Calculated properties

Compound; Space group; Functional; Remark; Heat of formation [eV per atom]
cubic NaTl2AlF6; Fm-3m, no. 225; DFT (LDA); doubtful: it includes the strain energy of another functional's geometry; -2.88